Q: What does scalar-relativistic Hartree-Fock give for a neutral Be atom interacting with a neutral Pt atom in vacuum (lowest electronic state found, relative to the separated-atom limit) (remark: not checked against measurements; lacks spin-orbit coupling, which matters here)?
A: The interaction energy (1.3 Å apart) is 7.584 eV, the interaction energy (1.4 Å apart) is 3.909 eV, the interaction energy (1.5 Å apart) is 1.632 eV and the interaction energy (1.6 Å apart) is 0.265 eV.

Q: What does r2SCAN give for Mg at the coincidence interface of Ru(0001) with β-Si3N4(0001) (lowest-energy interstitial site, 1 solute per 1.58 nm², 25:3 surface-cell coincidence, twist 30°, Si3N4 strain 2.6% and 2.6%) (remark: not checked against measurements; an idealized interface, with no sites tried inside the Si3N4)?
A: The segregation energy from a substitutional site in bulk Ru (negative if bound) is -2.02 eV.